Simulation summary

crystal  system  theory  remark  number of free holes per dopant
Be-substituted InSb (F-43m, 3.12% Be occupancy on the In site, 4.5×10²⁰ cm⁻³)  periodic doping, neutral charge state, lattice vectors held at pristine r2SCAN+rVV10 values, SOC off  LAK on r2SCAN geometries  not checked against measurements  1